| crystal | space group | case | functional | result |
|---|---|---|---|---|
| TlAlK2Te4 | I-42m | - | PBEsol+D3(BJ) | cell volume per atom 30 A^3/atom |
| CaMg2Bi2 | P-3m1 | at 1 GPa | PBEsol+D3 | calculated band gap Eg 0.5 eV |
| AlPt5 | P-62m | keeping the Pt5In lattice | r2SCAN meta-GGA | D(E) averaged from about 0.2 eV below to about 0.2 eV above EF 0.999 states/eV per atom |
| B4P2AsSb | P-4m2 | - | DFT (PBEsol) | cell volume per atom 14 A^3/atom |